Calculated properties

bare Ru(0001), band of the in-plane vibration of H bonded to three Ru (the higher in wavenumber of 2 such; one mode per cell) at the reacting site after the step NH3 → NH2* + H* (NH3 dissociates at a bond to H), 1.0 nm² cell | rev-vdW-DF2 (remark: not checked against measurements; the product may have lower forms) | IR intensity per cell with the field normal to the surface 0.3 km/mol
P substituting for Ni at the (011) twin boundary in MnP-type NiSi, 3.01 solute atoms per nm² | PBEsol + Landauer transport (remark: the same calculation in r2SCAN missed its lab check on pure metals' clean boundaries; the solute changed the boundary's structure; may not be converged) | segregation-induced change in GB specific resistance 0.25 fΩ m² | specific resistance 2.03 fΩ m² | mean electron reflection probability 53.6 % | areal Landauer conductance 0.2641 ×10¹⁵ S/m²
amorphous Si₃N₄ film surface with NH₂ and NH site densities of 4.3 and 4.3 nm⁻², respectively, reaction NH2* + Si(nBu)(OH)3 → C4H11O3Si* + NH3 (Si(nBu)(OH)3 = butyltrihydroxysilane), 1.16 nm² supercell, gas pressure 10 Pa | transition-state theory on HSE06-D3(BJ)//r2SCAN+rVV10 (remark: r2SCAN+rVV10 missed its lab check on sticking probabilities; its edge-sharing tetrahedra may be unusually reactive; one patch of a glass that a learned potential made; the slab has a lower form; with estimated vibrations) | log10(r_net / s⁻¹) per site at 150 °C, competing reactions neglected -2.0 | log10(r_net / s⁻¹) per site at 250 °C, competing reactions neglected -1.3 | log10(r_net / s⁻¹) per site at 350 °C, competing reactions neglected -1.7 | log10(r_net / s⁻¹) per site at 450 °C, competing reactions neglected -1.9
amorphous InGaZnO₄ (a-InGaZnO₄), O vacancy (charge +1; the missing O was bonded to 2 In, 1 Ga and 1 Zn; nearest metals In at 1.8 Å, In at 2.1 Å, Ga at 2.1 Å, Zn at 2.7 Å and In at 3.1 Å) | HSE06 on r2SCAN geometries (remark: not checked against measurements; a learned potential made the glass) | root-mean-square width of the entire electron spin resonance spectrum arising from indium, gallium and hydrogen hyperfine interactions 299.8 mT | rms EPR linewidth ΔB_rms (whole pattern, In, Ga and H hyperfine structure, top-contributing nucleus left out) 133.6 mT | normalized participation ratio of the spin density (~170-atom cell) 0.051
bare (111) slab of bixbyite-phase In₂O₃, surface In atom (bonded to 4 O, and to Cl of the adsorbate; 0.8 Å below the adsorbate-free surface's top heavy atom) beside the adsorbed product of the step HfCl4 → HfCl3* + Cl*, surface coverage 0.56 nm⁻² | r2SCAN on r2SCAN+rVV10 geometries (remark: the product may have lower forms) | ground-state Bader charge of In 1.88 e | Bader charge on In in the core-hole state, including the charge of the hole 2.28 e
clean Si(001)-(2×1) surface, reaction Si2H6(g) → Si2H5* + H* (dissociative adsorption; Si2H5 goes to the C atom and H to the Si atom) at the two atoms of one dimer (bare Si and bare C), surface supercell of 2.36 nm² | rev-vdW-DF2//r2SCAN+rVV10 (remark: not checked against measurements) | reactant adsorption energy (negative if bound) -0.42 eV | reaction energy relative to the separated reactants -2.28 eV
silicon (Si) (Fd-3m), (111) cleavage through a layer of substitutional Mg on Si sites, Γ_Mg = 1.95 nm⁻² (1 per 4 primitive 2D cells), cell charge q = 0, cleaved between atomic planes spaced by 2.36 Å | DFT (r2SCAN) (remark: on a k-mesh that may miss the band edges) | computed bandgap at a rigid opening displacement of 0.25 Å 0.00 eV | computed bandgap at a rigid opening displacement of 0.45 Å 0.00 eV | computed bandgap at a rigid opening displacement of 0.59 Å 0.00 eV | computed bandgap at a rigid opening displacement of 0.65 Å 0.00 eV | computed bandgap at a rigid opening displacement of 0.9 Å 0.00 eV | computed bandgap at a rigid opening displacement of 1.4 Å 0.00 eV
gas-phase ligand-exchange reaction PtF₆ + AlH₃ → PtHF₅ + AlH₂F | ωB97X-D3(BJ) | Pt–F bond distance (reacting bond, first reactant) 1.82 Å | Mayer bond order (MBO) of the reactive Pt–F bond in the first reactant 0.93 | Pt Hirshfeld charge (first reactant) 1.05 e | length of the reacting Al–H bond in the second reactant 1.59 Å | Mayer bond index for the Al-H bond that reacts in the second reactant 0.95 | Hirshfeld (stockholder) charge of aluminum in the second reactant 0.49 e